Calculated properties

TASK on r2SCAN+rVV10 geometries run on 2H-phase MoSe₂ (P63/mmc) with 6.25% substitution of Sb for Se (dopant density 2.0×10²¹ cm⁻³), bulk layered structure, periodically repeated neutral impurities, r2SCAN+rVV10 lattice of the pure host, spin-orbit coupling not included (remark: not checked against measurements) finished: energy of the conduction valley at 0.25 of the way from K to H relative to the band edge (undoped host) = 0.032 eV, change on doping in the energy of the conduction valley at 0.25 of the way from K to H relative to the band edge = 0.083 eV, depth of the valence valley at K below the valence band edge (undoped host) = 0.330 eV
HSE06 on r2SCAN+rVV10 geometries run on Ru-substituted 2H-MoSe₂ (P63/mmc, 4.17% of Mo replaced, N_Ru = 6.7×10²⁰ cm⁻³), 3D bulk layered phase, charge-neutral ordered dopants, undoped r2SCAN+rVV10 cell, mm2 dopant site, no spin-orbit (remark: not checked against measurements; another form is close in energy, and other methods may prefer it) finished: energy of the conduction valley at 0.25 of the way from K to H relative to the band edge (undoped host) = 0.171 eV, depth of the valence valley at K below the valence band edge (undoped host) = 0.272 eV